Within optB88-vdW, NbZn (space group P4/mmm) is found to have a V/N of 16.1 Å³/atom.

Hf3NbS8 (space group P-3m1) was studied in LDA, where its V/N equals 19.8 Å³/atom.

Within revTPSS, CaSnTe2 (space group P4/mmm) (-1.5% biaxial strain in the (001) plane) is found to have a V/N of 31.2 Å³/atom.

K2NaGaI4 (space group P2/m) was studied in r2SCAN, where its V/N equals 39.7 Å³/atom.

Within HSE06, Cu2CdZnO4 (space group I-42m) is found to have a V/N of 11.1 Å³/atom.

In4AlAs5 (space group I-4m2) was studied in PBEsol, where its V/N equals 27.0 Å³/atom.

Within PBEsol, Pb3CdSn2Se6 (space group Amm2) is found to have a V/N of 26.9 Å³/atom.

RbYSe2 (space group R-3m) was studied in PBEsol, where its V/N equals 29.5 Å³/atom.

Within HSE06, BaMgAu2Zn (space group F222) is found to have a V/N of 24.4 Å³/atom.

Within r2SCAN, Lu2AsBi (space group R-3m) (+2.4% biaxial strain in the (0001) plane) is found to have a V/N of 26.8 Å³/atom.

Within HSE06, SrRhCoP2 (space group I-4m2) is found to have a V/N of 17.1 Å³/atom.

Within OFR2, YV2Ga2 (space group I4/mmm) is found to have a V/N of 17.1 Å³/atom.